Calculated properties

At the ωB97M-V//ωB97X-D3(BJ) level, the gas-phase dissociation SiH2(NCMe)⁻ (in loosely held pieces) → SiH2⁻ + MeCN (NCMe: acetonitrile) (remark: not checked against measurements) shows a ΔE of dissociation at 0 K of 0.46 eV.
According to ωB97M-V//ωB97X-D3(BJ), the gas-phase dissociation GeMeF⁻ → GeF + CH3⁻ (remark: not checked against measurements) has a ΔE of dissociation at 0 K of 3.31 eV.
According to ωB97M-V//ωB97X-D3(BJ), the dissociation of LuF3⁻ into LuF2⁻ and F in the gas phase (remark: not checked against measurements) has a ΔE of dissociation at 0 K of 6.14 eV.
At the ωB97M-V//ωB97X-D3(BJ) level, the gas-phase dissociation Rh(EtCp)⁺ → Rh⁺ + EtCp (remark: not checked against measurements; an atom's spin-orbit lowering may be too small) shows a ΔE of dissociation at 0 K of 4.05 eV.